| Crystal | Case | Functional | Remark | ⟨ICOHP⟩ of O–Si bonds, added O bound to 2 Si [eV] | Mean O-Si bond order (ICOBI) for added O bonded to 2 Si |
|---|---|---|---|---|---|
| Si0.5Ge0.5(100) p(2×2) buckled-dimer surface with 19.6 O atoms nm⁻² adsorbed on the initially clean surface | A = 1.23 nm² per surface cell | r2SCAN+rVV10 | a rebuilt layer, which a real surface needn't reach; from a provisional projection; one random arrangement of the alloy | -8.74 | 0.75 |